crystal; system; functional; remark; initial-state Ga 1s binding-energy shift (relative to its element's mean in the defect-free film) [eV]; initial-state Ga 1s binding-energy shift (relative to the same atom without the defect) [eV]
amorphous InGaZnO4 of low density (4.75 g/cm³); "Ga atom (neighbours O at 1.81, 1.84 and 1.92 Å; H at 1.63 Å; nearest metal Zn at 2.95 Å; 1.63 Å from the defect) at an O vacancy holding one H (charge +1; as H on metal; the missing O was bonded to 2 Ga and 1 Zn; nearest metals Zn at 2.0 Å, Ga at 2.5 Å, Ga at 3.3 Å, In at 3.6 Å and In at 3.7 Å)"; r2SCAN; "not checked against measurements; a learned potential made the glass; includes a lasting rearrangement of the glass; without the cell's charged background, about 0.2 eV higher per unit of positive charge; with the core hole its sign may differ"; 0.68; 0.42